crystal  case  theory  remark  result
hydroxylated α-quartz SiO2(0001) (9.7 geminal OH/nm²)  N atom (in C8H25N4Zr; bonded to H, 2 C and Zr; donating an H bond to O) of reacted Zr(NMe2)4 (turned into C8H25N4Zr (with H from the slab, on O)), at a coverage of 0.70/nm²  PBEsol ΔSCF on r2SCAN+rVV10 geometries  its lab check passed, but had no case like this; other products may be lower  EB(N 1s) (adsorbate-free surface E_vac = 0, calibrated to one experimental line) 405.21 eV
β-Si3N4(0001) (6.0 NH2/nm², 6.0 NH/nm²)  surface N atom (bonded to Si, and to Mo of the adsorbate; accepting an H bond from N; 0.1 Å below the adsorbate-free surface's top heavy atom) beside the adsorbed product of the step N-H* + MoF6 → N-MoF5* + HF, at a coverage of 0.67/nm²  PBEsol ΔSCF on r2SCAN+rVV10 geometries  its lab check passed, but had no case like this; the product may have lower forms; less sure, as electrons probably drifted into a level that the hole pulls down  EB(N 1s) (adsorbate-free surface E_vac = 0, calibrated to one experimental line) 400.66 eV; XPS chemical shift of N 1s from the substrate component 0.11 eV
clean Ru(0001) surface  N atom (bonded to H, C and N, and to Ru of the surface) of intact adsorbed benzotriazole, at a coverage of 0.99/nm²  RPBE ΔSCF on r2SCAN+rVV10 geometries  its lab check passed, but had no case like this  N 1s core-level binding energy relative to EF (calibrated against one experimental peak) 400.38 eV
amorphous HfO2 with 6.7 OH per nm²  N atom (bonded to 2 C and Si, and to Hf of the surface) of intact adsorbed SiMe3(NMe2), coverage 0.84 per nm²  PBEsol ΔSCF on r2SCAN+rVV10 geometries  its lab check passed, but had no case like this; one small patch, and a learned potential made the glass  EB(N 1s) (adsorbate-free surface E_vac = 0, calibrated to one experimental line) 403.54 eV